Simulation summary

When a free-standing (101) film of 6 cation layers cut from tetragonal (P42/nmc) HfO2 (indexed on a 3.6 × 3.6 × 5.2 Å cell, bare, doped with 2 Y for Hf and 1 O vacancy per 45 Å² cell, dopants in the second cation layer) is calculated with one-shot HSE06 on r2SCAN+rVV10 orbitals and geometries (remark: not checked against measurements; the doped film is only metastable), the dopant solution energy (bixbyite Y₂O₃ consumed, monoclinic HfO₂ formed) is -0.729 eV per Y.
When a polar o-phase (Pca21) ZrO₂ (100) film with 6 layers of metal ions and vacuum on both sides (polar axis c, 1×2 cell, bare, doped with 2 Y for Zr and 1 O vacancy per 51 Å² cell, dopants in the second cation layer) is calculated with one-shot HSE06 on r2SCAN+rVV10 orbitals and geometries (remark: not checked against measurements; the doped film is only metastable), the dopant solution energy (bixbyite Y₂O₃ consumed, monoclinic ZrO₂ formed) is 0.508 eV per Y.